Computed values

Calculations on the reaction Cu(hfac)(vtms)(g) + 7 (CH3)2NNH2(g) → Cu(s) + vtms(g) + 7 CH3NCH2(g) + 3 HCN(g) + 2 CO(g) + 13/2 H2(g) + 2 N2(g) + 6 HF(g) (hfac: hexafluoroacetylacetonate, vtms: vinyltrimethylsilane, SiC5H12) with r²SCAN+rVV10//rev-vdW-DF2 (remark: this method missed its lab check, putting depositions too far uphill) yield an electronic energy change of the reaction, ΔE of 8.49 eV, a reaction Gibbs energy at 200 °C with all gaseous species at partial pressures of 1 bar of -8.22 eV, a reaction Gibbs energy at 300 °C with all gaseous species at partial pressures of 1 bar of -11.14 eV and a reaction Gibbs energy at 400 °C with all gaseous species at partial pressures of 1 bar of -14.08 eV. With rev-vdW-DF2, we obtain for the reaction Ni(EtCp)2(g) + 5 CH3CH2OH(g) → Ni(s) + 5 CH3CHO(g) + 7 C2H4(g) (remark: this method missed its lab check, putting depositions too far uphill) an electronic energy change of the reaction, ΔE of 5.77 eV, a reaction Gibbs energy at 200 °C with all gaseous species at partial pressures of 1 bar of 0.15 eV, a reaction Gibbs energy at 300 °C with all gaseous species at partial pressures of 1 bar of -0.85 eV and a reaction Gibbs energy at 400 °C with all gaseous species at partial pressures of 1 bar of -1.83 eV. With r²SCAN+rVV10//rev-vdW-DF2, we obtain for the reaction 12/5 Ti5Si3(s) + Ti(CH3)Cl3(g) → 9/5 Ti5Si4(s) + 3/2 TiCl2(s) + 3/2 TiH2(s) + TiC(s) (remark: this method missed its lab check, putting depositions too far uphill) an electronic energy change of the reaction, ΔE of -3.65 eV, a reaction Gibbs energy at 200 °C with all gaseous species at partial pressures of 1 bar of -2.32 eV, a reaction Gibbs energy at 300 °C with all gaseous species at partial pressures of 1 bar of -2.02 eV and a reaction Gibbs energy at 400 °C with all gaseous species at partial pressures of 1 bar of -1.72 eV. Calculations on the net deposition reaction 3 ZrI₄(gas) + 2 SiCl₄(gas) + 6 H₂(gas) = ZrSi₂(solid) + 2 ZrCl₄(gas) + 12 HI(gas) with optB88-vdW//rev-vdW-DF2 (remark: this method missed its lab check, putting depositions too far uphill) yield an electronic energy change of the reaction, ΔE of 8.83 eV, a reaction Gibbs energy at 200 °C with all gaseous species at partial pressures of 1 bar of 6.17 eV, a reaction Gibbs energy at 300 °C with all gaseous species at partial pressures of 1 bar of 5.69 eV and a reaction Gibbs energy at 400 °C with all gaseous species at partial pressures of 1 bar of 5.21 eV. With RPBE//rev-vdW-DF2, we obtain for the reaction Ru(EtCp)(dmpd)(g) + 15 O2(g) → Ru(s) + 14 CO2(g) + 8 H2(g) + 2 H2O(g) (dmpd: 2,4-dimethylpentadienyl) (remark: this method missed its lab check, putting depositions too far uphill) an electronic energy change of the reaction, ΔE of -58.70 eV, a reaction Gibbs energy at 200 °C with all gaseous species at partial pressures of 1 bar of -64.16 eV, a reaction Gibbs energy at 300 °C with all gaseous species at partial pressures of 1 bar of -65.07 eV and a reaction Gibbs energy at 400 °C with all gaseous species at partial pressures of 1 bar of -66.02 eV. Calculations on the reaction WOCl4(g) + 3 SiH(CH3)3(g) → W(s) + 5/2 SiCl(CH3)3(g) + 1/2 SiCl3CH3(g) + CO(g) + 3 H2(g) with rev-vdW-DF2 (remark: this method missed its lab check, putting depositions too far uphill) yield an electronic energy change of the reaction, ΔE of -0.02 eV, a reaction Gibbs energy at 200 °C with all gaseous species at partial pressures of 1 bar of -2.07 eV, a reaction Gibbs energy at 300 °C with all gaseous species at partial pressures of 1 bar of -2.42 eV and a reaction Gibbs energy at 400 °C with all gaseous species at partial pressures of 1 bar of -2.78 eV. With optB88-vdW//rev-vdW-DF2, we obtain for the reaction 3 Cu(P(CH3)3)Cp(g) + 4 Al(CH3)3(g) → Cu3Al(s) + 3 AlCp(g) + 3 P(CH3)3(g) + 12 CH3(g) (remark: this method missed its lab check, putting depositions too far uphill) an electronic energy change of the reaction, ΔE of 21.62 eV, a reaction Gibbs energy at 200 °C with all gaseous species at partial pressures of 1 bar of 13.58 eV, a reaction Gibbs energy at 300 °C with all gaseous species at partial pressures of 1 bar of 12.17 eV and a reaction Gibbs energy at 400 °C with all gaseous species at partial pressures of 1 bar of 10.78 eV. With RPBE//rev-vdW-DF2, we obtain for the overall reaction MoCl₄(g) + 2 BH₃(g) → Mo(s) + 2 BHCl₂(g) + 2 H₂(g) (remark: this method missed its lab check, putting depositions too far uphill) an electronic energy change of the reaction, ΔE of -2.54 eV, a reaction Gibbs energy at 200 °C with all gaseous species at partial pressures of 1 bar of -3.02 eV, a reaction Gibbs energy at 300 °C with all gaseous species at partial pressures of 1 bar of -3.10 eV and a reaction Gibbs energy at 400 °C with all gaseous species at partial pressures of 1 bar of -3.18 eV. Calculations on the reaction Ir(cod)Cp(g) + 67/2 N2O(g) → Ir(s) + 12 CO2(g) + CO(g) + 67/2 N2(g) + 17/2 H2O(g) (cod: 1,5-cyclooctadiene) with r²SCAN+rVV10//rev-vdW-DF2 (remark: this method missed its lab check, putting depositions too far uphill) yield an electronic energy change of the reaction, ΔE of -82.15 eV, a reaction Gibbs energy at 200 °C with all gaseous species at partial pressures of 1 bar of -98.73 eV, a reaction Gibbs energy at 300 °C with all gaseous species at partial pressures of 1 bar of -101.86 eV and a reaction Gibbs energy at 400 °C with all gaseous species at partial pressures of 1 bar of -105.05 eV. Calculations on the reaction Co(Me-amd)2(g) + 1/2 CH3OH(g) → Co(s) + 4 HCN(g) + 1/2 CO(g) + 4 CH4(g) (Me-amd: N,N'-dimethylacetamidinate) with optB88-vdW//rev-vdW-DF2 (remark: this method missed its lab check, putting depositions too far uphill) yield an electronic energy change of the reaction, ΔE of 2.76 eV, a reaction Gibbs energy at 200 °C with all gaseous species at partial pressures of 1 bar of -2.62 eV, a reaction Gibbs energy at 300 °C with all gaseous species at partial pressures of 1 bar of -3.60 eV and a reaction Gibbs energy at 400 °C with all gaseous species at partial pressures of 1 bar of -4.58 eV. Calculations on the reaction Rh(EtCp)(CO)2(g) + 5/14 CH3CH(CH3)OH(g) → Rh(s) + 5/7 cyclo[C(CHCH3)CHCHCHCH](g) + 5/14 CH3C(CH2)OH(g) + 2 CH2CO(g) with r²SCAN+rVV10//rev-vdW-DF2 (remark: this method missed its lab check, putting depositions too far uphill) yield an electronic energy change of the reaction, ΔE of 3.05 eV, a reaction Gibbs energy at 200 °C with all gaseous species at partial pressures of 1 bar of 1.47 eV, a reaction Gibbs energy at 300 °C with all gaseous species at partial pressures of 1 bar of 1.19 eV and a reaction Gibbs energy at 400 °C with all gaseous species at partial pressures of 1 bar of 0.90 eV. With rev-vdW-DF2, we obtain for the reaction ZrCl4(g) + 13/6 [AlCl3]2(g) + 13/2 H2(g) → ZrAl3(s) + 4/3 AlCl3(g) + 13 HCl(g) (remark: this method missed its lab check, putting depositions too far uphill) an electronic energy change of the reaction, ΔE of 15.26 eV, a reaction Gibbs energy at 200 °C with all gaseous species at partial pressures of 1 bar of 11.93 eV, a reaction Gibbs energy at 300 °C with all gaseous species at partial pressures of 1 bar of 11.25 eV and a reaction Gibbs energy at 400 °C with all gaseous species at partial pressures of 1 bar of 10.58 eV. With r²SCAN+rVV10//rev-vdW-DF2, we obtain for the reaction TiCpCl3(g) + 7/2 SiHCl3(g) + 6 H2(g) → TiSi2(s) + 3/2 SiCl2(g) + 5/2 C2H4(g) + 21/2 HCl(g) (remark: this method missed its lab check, putting depositions too far uphill) an electronic energy change of the reaction, ΔE of 11.94 eV, a reaction Gibbs energy at 200 °C with all gaseous species at partial pressures of 1 bar of 8.93 eV, a reaction Gibbs energy at 300 °C with all gaseous species at partial pressures of 1 bar of 8.26 eV and a reaction Gibbs energy at 400 °C with all gaseous species at partial pressures of 1 bar of 7.61 eV. With RPBE//rev-vdW-DF2, we obtain for the reaction Hf(N(CH3)2)3Cp(g) + 1/3 Si3H8(g) → HfSi(s) + 4 C2H4(g) + 3 HCN(g) + 10/3 H2(g) (remark: this method missed its lab check, putting depositions too far uphill) an electronic energy change of the reaction, ΔE of 6.27 eV, a reaction Gibbs energy at 200 °C with all gaseous species at partial pressures of 1 bar of -0.86 eV, a reaction Gibbs energy at 300 °C with all gaseous species at partial pressures of 1 bar of -2.15 eV and a reaction Gibbs energy at 400 °C with all gaseous species at partial pressures of 1 bar of -3.43 eV. Calculations on the reaction Ti(CH3)2Cp2(g) + 3/4 N2H4(g) → TiN(s) + 2 CpH(g) + 1/12 N2(g) + 2 CH3(g) + 1/3 NH3(g) with optB88-vdW//rev-vdW-DF2 (remark: this method missed its lab check, putting depositions too far uphill) yield an electronic energy change of the reaction, ΔE of 1.12 eV, a reaction Gibbs energy at 200 °C with all gaseous species at partial pressures of 1 bar of -1.25 eV, a reaction Gibbs energy at 300 °C with all gaseous species at partial pressures of 1 bar of -1.66 eV and a reaction Gibbs energy at 400 °C with all gaseous species at partial pressures of 1 bar of -2.07 eV. With optB88-vdW//rev-vdW-DF2, we obtain for the reaction MoCl4(g) + 6 Si2Cl6(g) → MoSi2(s) + 10 SiCl4(g) (remark: this method missed its lab check, putting depositions too far uphill) an electronic energy change of the reaction, ΔE of -3.68 eV, a reaction Gibbs energy at 200 °C with all gaseous species at partial pressures of 1 bar of -5.01 eV, a reaction Gibbs energy at 300 °C with all gaseous species at partial pressures of 1 bar of -5.24 eV and a reaction Gibbs energy at 400 °C with all gaseous species at partial pressures of 1 bar of -5.46 eV. Calculations on the reaction HfI4(g) + 4 SiH2Cl2(g) → HfSi2(s) + 2 SiI2(g) + 8 HCl(g) with RPBE//rev-vdW-DF2 (remark: this method missed its lab check, putting depositions too far uphill) yield an electronic energy change of the reaction, ΔE of 9.01 eV, a reaction Gibbs energy at 200 °C with all gaseous species at partial pressures of 1 bar of 5.70 eV, a reaction Gibbs energy at 300 °C with all gaseous species at partial pressures of 1 bar of 5.06 eV and a reaction Gibbs energy at 400 °C with all gaseous species at partial pressures of 1 bar of 4.41 eV. With r²SCAN+rVV10//rev-vdW-DF2, we obtain for the reaction Cu(acac)2(g) + 3 Al(C2H5)3(g) → CuAl(s) + 2 Al(C2H5)2(acac)(g) + 5 C2H4(g) + 5/2 H2(g) (acac: acetylacetonate) (remark: this method missed its lab check, putting depositions too far uphill) an electronic energy change of the reaction, ΔE of -0.83 eV, a reaction Gibbs energy at 200 °C with all gaseous species at partial pressures of 1 bar of -4.61 eV, a reaction Gibbs energy at 300 °C with all gaseous species at partial pressures of 1 bar of -5.26 eV and a reaction Gibbs energy at 400 °C with all gaseous species at partial pressures of 1 bar of -5.90 eV. With RPBE//rev-vdW-DF2, we obtain for the reaction Co(iPr-amd)2(g) + 5 SiH2Cl2(g) → CoSi2(s) + 3 SiCl2(g) + 6 C2H2(g) + 4 HCN(g) + 12 H2(g) + 4 HCl(g) (iPr-amd: N,N'-diisopropylacetamidinate) (remark: this method missed its lab check, putting depositions too far uphill) an electronic energy change of the reaction, ΔE of 27.20 eV, a reaction Gibbs energy at 200 °C with all gaseous species at partial pressures of 1 bar of 8.36 eV, a reaction Gibbs energy at 300 °C with all gaseous species at partial pressures of 1 bar of 5.10 eV and a reaction Gibbs energy at 400 °C with all gaseous species at partial pressures of 1 bar of 1.80 eV.